First-principles data

When PtCoO$_2$ [R$\bar{3}$m, rhombohedral] (external pressure of 6 GPa) is calculated with WC (remark: doubtful), the N(E) within ~0.2 eV of E$_F$ is 0.151 states/eV per atom. We ran WC on rock-salt vanadium monohydride (remark: without LO-TO splitting) and found that its highest Γ-point phonon frequency is 1029 1/cm.